DFT results

compound & space group & functional & result \\
\hline
tetragonal rubidium manganese chloride (Rb$_{2}$MnCl$_{4}$) & I4/mmm, no. 139 & r²SCAN+U+rVV10 & mean net atomic charge of Rb from Bader analysis 0.87 e; mean net atomic charge of Mn from Bader analysis 1.46 e; mean net atomic charge of Cl from Bader analysis -0.80 e \\
PbInCrCl6 & P312 & r²SCAN+U+rVV10 & mean net atomic charge of Pb from Bader analysis 1.34 e; mean net atomic charge of In from Bader analysis 0.87 e; mean net atomic charge of Cr from Bader analysis 1.66 e; mean net atomic charge of Cl from Bader analysis -0.65 e \\
KTl2CeBr6 & P21/c & r²SCAN+U & mean net atomic charge of K from Bader analysis 0.85 e; mean net atomic charge of Tl from Bader analysis 0.72 e; mean net atomic charge of Ce from Bader analysis 2.00 e; mean net atomic charge of Br from Bader analysis -0.71 e \\
hexagonal intermetallic SrPd$_{6}$Al$_{4}$ & P$\bar{6}$m2, no. 187 & r²SCAN & mean net atomic charge of Sr from Bader analysis 1.38 e; mean net atomic charge of Pd from Bader analysis -1.31 e; mean net atomic charge of Al from Bader analysis 1.62 e \\
Fe2NiIr & Pmmm & r²SCAN & mean net atomic charge of Fe from Bader analysis 0.59 e; mean net atomic charge of Ni from Bader analysis -0.23 e; mean net atomic charge of Ir from Bader analysis -0.95 e \\
monoclinic rubidium potassium thallium oxide (RbKTl$_{2}$O$_{2}$) & Cm, no. 8 & r²SCAN & mean net atomic charge of Rb from Bader analysis 0.79 e; mean net atomic charge of K from Bader analysis 0.81 e; mean net atomic charge of Tl from Bader analysis 0.46 e; mean net atomic charge of O from Bader analysis -1.25 e \\
tetragonal calcium plutonium selenide (CaPu$_{2}$Se$_{4}$) & I$\bar{4}$2d, no. 122 & r²SCAN & mean net atomic charge of Ca from Bader analysis 1.50 e; mean net atomic charge of Pu from Bader analysis 1.71 e; mean net atomic charge of Se from Bader analysis -1.23 e \\
KAuBr2 & R-3m & r²SCAN+rVV10 & mean net atomic charge of K from Bader analysis 0.85 e; mean net atomic charge of Au from Bader analysis 0.18 e; mean net atomic charge of Br from Bader analysis -0.52 e \\
monoclinic C$_{4}$H$_{14}$F$_{6}$N$_{2}$O$_{6}$P$_{2}$U$_{2}$ & P2$_{1}$/c, no. 14 & r²SCAN+rVV10 & mean net atomic charge of F from Bader analysis -0.76 e \\
orthorhombic intermetallic Y$_{3}$Cu & Immm, no. 71 & r²SCAN & mean net atomic charge of Cu from Bader analysis -2.14 e \\
Tl2Cu2NpS4 & C2/m & r²SCAN & mean net atomic charge of Tl from Bader analysis 0.62 e; mean net atomic charge of Cu from Bader analysis 0.48 e; mean net atomic charge of Np from Bader analysis 1.96 e; mean net atomic charge of S from Bader analysis -1.04 e \\
monoclinic intermetallic Ba$_{3}$Cu$_{4}$Al$_{2}$ & C2/m, no. 12 & r²SCAN & mean net atomic charge of Ba from Bader analysis 1.12 e; mean net atomic charge of Cu from Bader analysis -1.17 e; mean net atomic charge of Al from Bader analysis 0.65 e \\
rhombohedral intermetallic Ba$_{2}$RuPdGa$_{6}$ & R$\bar{3}$m, no. 166 & r²SCAN & mean net atomic charge of Ba from Bader analysis 1.21 e; mean net atomic charge of Ru from Bader analysis -0.94 e; mean net atomic charge of Pd from Bader analysis -0.99 e; mean net atomic charge of Ga from Bader analysis -0.08 e \\
trigonal sodium lithium zinc sulfide (NaLiZnS$_{2}$) & P3m1, no. 156 & r²SCAN & mean net atomic charge of Na from Bader analysis 0.86 e; mean net atomic charge of Li from Bader analysis 0.87 e; mean net atomic charge of Zn from Bader analysis 0.90 e; mean net atomic charge of S from Bader analysis -1.32 e \\
monoclinic thallium lead mercury chloride (TlPbHgCl$_{5}$) & C2/c, no. 15 & r²SCAN+rVV10 & mean net atomic charge of Tl from Bader analysis 0.78 e; mean net atomic charge of Pb from Bader analysis 1.34 e; mean net atomic charge of Hg from Bader analysis 0.90 e; mean net atomic charge of Cl from Bader analysis -0.61 e \\
Ga1 Mo3 S8 V1 & R3m, no. 160 & r²SCAN & mean net atomic charge of Ga from Bader analysis 1.31 e; mean net atomic charge of V from Bader analysis 1.45 e; mean net atomic charge of Mo from Bader analysis 1.30 e; mean net atomic charge of S from Bader analysis -0.83 e \\
tetragonal intermetallic La$_{2}$Zn$_{4}$GaAl$_{3}$ & P$\bar{4}$m2, no. 115 & r²SCAN & mean net atomic charge of La from Bader analysis 1.41 e; mean net atomic charge of Zn from Bader analysis -1.08 e; mean net atomic charge of Ga from Bader analysis -0.42 e; mean net atomic charge of Al from Bader analysis 0.63 e \\
orthorhombic C$_{2}$H$_{10}$N$_{2}$S$_{4}$W & P2$_{1}$2$_{1}$2$_{1}$, no. 19 & r²SCAN+rVV10 & mean net atomic charge of N from Bader analysis -1.13 e; mean net atomic charge of H from Bader analysis 0.32 e; mean net atomic charge of W from Bader analysis 1.82 e; mean net atomic charge of C from Bader analysis 0.29 e; mean net atomic charge of S from Bader analysis -0.83 e \\
PuPt & Cmcm & r²SCAN & mean net atomic charge of Pu from Bader analysis 1.39 e; mean net atomic charge of Pt from Bader analysis -1.39 e \\
orthorhombic intermetallic NbCoNiRh & Pmmm, no. 47 & r²SCAN & mean net atomic charge of Nb from Bader analysis 1.33 e; mean net atomic charge of Co from Bader analysis -0.20 e; mean net atomic charge of Ni from Bader analysis -0.34 e; mean net atomic charge of Rh from Bader analysis -0.79 e \\
orthorhombic intermetallic CaMg$_{2}$Rh & Pnma, no. 62 & r²SCAN & mean net atomic charge of Ca from Bader analysis 1.29 e; mean net atomic charge of Mg from Bader analysis 1.24 e; mean net atomic charge of Rh from Bader analysis -3.77 e \\
tetragonal Sr$_{2}$Cu$_{4}$SbAs$_{3}$ & P$\bar{4}$m2, no. 115 & r²SCAN & mean net atomic charge of Sr from Bader analysis 1.42 e; mean net atomic charge of Cu from Bader analysis 0.01 e; mean net atomic charge of Sb from Bader analysis -0.23 e; mean net atomic charge of As from Bader analysis -0.88 e \\
tetragonal intermetallic Zr$_{4}$PdZn & P4/mmm, no. 123 & r²SCAN & mean net atomic charge of Pd from Bader analysis -1.53 e; mean net atomic charge of Zn from Bader analysis -1.17 e \\
Cu3SeS2 & Cmcm & r²SCAN & mean net atomic charge of Cu from Bader analysis 0.50 e; mean net atomic charge of Se from Bader analysis -0.64 e; mean net atomic charge of S from Bader analysis -0.44 e \\